Computed values

We ran rev-vdW-DF2 on AuPS₄ [P1̄, No. 2] and found that its computed dE_g^dir/d ln V is -0.73 eV.